Task: estimate the rVV10 result for a sheet of Te2Se [R3m] (2 layers) (remark: doubtful).
Answer: EA 5.57 eV

Q: What does r²SCAN+rVV10 give for a neutral S vacancy in Rb4SSe [P4/mmm] (48-atom cell, from the pure elements)?
A: The E$_{form}$ is 4.28 eV.

Q: What does AM05 give for a substitutional Si impurity at the As site in indium monoarsenide (1 in 16) (remark: doubtful: it includes the strain energy of another functional's geometry)?
A: The ΔE$_{sub}$ is 1.48 eV.

Task: estimate the r²SCAN+D4 result for rhombohedral ordered In$_{0.75}$Al$_{0.25}$P [R-3m].
Answer: average volume per atom 19.3 Å3/atom

Task: estimate the HISS result for the (100) face of orthorhombic CuSrO$_2$ (3.6 Å film) (remark: doubtful).
Answer: WF 1.48 eV

Q: What does DFT (LDA) give for a substitutional Pb impurity at the Ga site (site 2 of 4) in trigonal Ga$_4$In$_2$P$_5$As [P3m1] (6.25% Pb)?
A: The theoretical energy of the lowest unoccupied state relative to the highest occupied state is 0.000 eV.

Q: What does hybrid DFT (HSE06) give for a neutral S vacancy (next to 4 Zn) in Mg2CdZn3S6 [Cm] (24-atom cell)?
A: The average outward relaxation of the first-neighbor shell around the defect is -0.080 angstrom and the greatest distance moved by any host atom is 0.704 angstrom.

Task: estimate the TPSSh result for triclinic ordered Ru$_2$Si$_{0.75}$Ge$_{2.25}$ [P1] (remark: doubtful: it includes the strain energy of another functional's geometry).
Answer: excess enthalpy over a mechanical mixture of P-4c2 Ru$_2$Ge$_3$ and P-4c2 Ru$_2$Si$_3$ 11.86 meV/atom